Computed values

| Crystal | Case | Functional | Remark | Result |
|---|---|---|---|---|
| amorphous HfO2 surface with OH at an areal density of 6.7 nm⁻² | C atom (in C8H25N4Zr; bonded to 3 H and N; one of 8 alike) of reacted Zr(NMe2)4 (turned into C8H25N4Zr (with H from the slab, on Hf and O)), surface coverage 0.84 nm⁻² | r2SCAN ΔSCF on r2SCAN+rVV10 geometries | not checked against measurements; one small patch, and a learned potential made the glass; other products may be lower | C 1s core-level binding-energy shift relative to C bonded to 3 H and N in gaseous Zr(NMe2)4, averaged over 8 such atoms -0.49 eV; initial-state part of the C 1s shift (relative to C bonded to 3 H and N in gaseous Zr(NMe2)4, a mean over 8 such atoms) 0.36 eV; final-state (screening) component of the C 1s core-level shift relative to C bonded to 3 H and one N neighbour in gaseous tetrakis(dimethylamido)zirconium, averaged over 8 such atoms -0.85 eV |
| OH-terminated α-cristobalite SiO2(101) bearing 4.9 single Si–OH groups per square nanometer | C atom (in C5HCuF6O2; bonded to H and 2 C) of the adsorbed product of the step O-H* + Cu(hfac)2 → O-Cu(hfac)* + Hhfac, surface coverage 0.61 nm⁻² | r2SCAN ΔSCF on r2SCAN+rVV10 geometries | not checked against measurements; the product may have lower forms | C 1s CLS relative to C coordinated to 4 H in an isolated CH4 molecule 0.30 eV; C 1s initial-state shift vs. C bound to 4 H in CH4(g) 2.39 eV; final-state contribution to the C 1s core-level shift relative to C bonded to 4 H in gas-phase CH4 -2.09 eV |